PBE gives PtCoAl4 (space group I422, No. 97) a density of states within about 0.4 eV of the Fermi energy of 0.526 states/eV per atom.
PW91 gives Hf substituting for Li in Li (space group Im-3m) (1 in 54) a density of states within about 0.4 eV of the Fermi energy of 0.526 states/eV per atom.
revPBE+D3(BJ) gives a neutral vacant Sn site (Va_Sn) (site 5 of 5) in SiSn (space group Cm, No. 8) (periodic cell with 30 atoms) a density of states within about 0.4 eV of the Fermi energy of 0.192 states/eV per atom.
rev-vdW-DF2 gives a nanosheet of SnGeSSe (space group Pmc21, No. 26) (3-layer) a hole eff. mass (directional harmonic avg.) of 0.461 m_0.